r²SCAN run on L12 VRh3, vanadium-site Si (Si_V), site fraction 1/8 finished: unit-cell parameter a = 3.771 angstrom, average distance from the impurity site to the 12 nearest atoms = 2.677 angstrom, ΔV/V (per-atom volumes) = -0.185 %
BEEF-vdW run on Sr4Mg3Al (space group P4/mmm), neutral missing Mg atom (v_Mg) (14-fold site), supercell of 32 atoms finished: mean density of states in a window of roughly ±0.4 eV centred on E_F = 0.824 states/eV per atom
r²SCAN run on Ti2CoGa (space group P4/mmm), (110) face, 5.9 Å thick film finished: surface energy = 1.76 J/m^2
r²SCAN run on LiCaAlN2 (space group P2_1/c), Ca-site Bi (Bi_Ca), site fraction 1/8 finished: net μ_spin per cell = 1 Bohr magnetons, highest spin moment of any atom = 0.119 Bohr magnetons